## gold copper telluride AuCuTe [Cmcm]
PBEsol results
volume: 21.4 Å³ per atom

## Au2CoGeS4 [Pmn2_1], AFM stacking of FM (001) layers
r2SCAN results
lattice constant a: 7.391 Å
lattice constant b: 7.279 Å
lattice constant c: 6.253 Å
density: 6.454 g/cm³
mean distance to the nearest neighbour: 2.280 Å

## Ti3Si4C7 [R3m], under an applied pressure of 3 GPa
HSE06 results
theoretical band gap: 1.51 eV

## titanium platinum selenide TiPtSe4 [P2/m], at the lattice parameters of TiPtS4
vdW-DF-C09 results
density of states within about 0.2 eV of the Fermi level: 0.288 states/eV per atom

## InAl5P5Sb [Cm]
MACE-MPA-0 (machine-learned potential) results
bulk modulus: 84 GPa

## BAl6As6Sb [R3m]
r2SCAN results
density: 3.915 g/cm³
mean distance to the nearest neighbour: 2.399 Å
lattice constant a: 3.985 Å
lattice constant c: 68.83 Å
mean distance from the As site to its first shell of neighbours: 2.423 Å

## chromium cadmium carbide Cr2CdC [R3m], at the lattice parameters of Cr2AlC
HISS results
density of states within about 0.2 eV of the Fermi level: 0.629 states/eV per atom
mean Fermi velocity: 2.822 10⁵ m/s

## Rb3NbSe2Te2 [Fmm2]
r2SCAN results
mean electron mass: 1.02 electron masses

## ordered GaSe0.5S0.5 [P2_1/m]
r2SCAN results
remark: doubtful: it includes the strain energy of another functional's geometry
energy of formation: -0.73 eV per atom

## W-Ru-Co-Al compound WRuCoAl [Pmmm]
r2SCAN results
net moment: 0.44 μB per atom

## Cs3KAg2As2 [Pm], on the lattice of Cs3KAg2P2
HSE06 results
mean distance to the nearest neighbour: 3.071 Å
mean distance from the As site to its 2 nearest neighbours: 2.535 Å

## Y6Sc2CN [P4/mmm], at the lattice parameters of Y6Ga2CN
r2SCAN results
mean distance to the nearest neighbour: 2.581 Å
mean distance from the Sc site to its 12 nearest neighbours: 3.391 Å

## zinc(II) oxide [F-43m], +3.38% shear, axes [110] and [001]
HSE06+BSE results
median energy of the optical transitions: 7.799 eV

## CsCl-type cesium bromide, -2.4% (110) biaxial strain, out-of-plane dimension fixed
vdW-DF2 results
remark: doubtful
hole mass (harmonic mean over directions): 1.305 m_e

## Ga2F3 [C2/m]
r2SCAN-L results
remark: doubtful: it includes the strain energy of another functional's geometry
energy of formation: -2.06 eV per atom

## Al3B4N6As [R3m], (0001) in-plane biaxial strain of +0.8%
PET-MAD-S 1.6 (machine-learned potential) results
volume: 9.1 Å³ per atom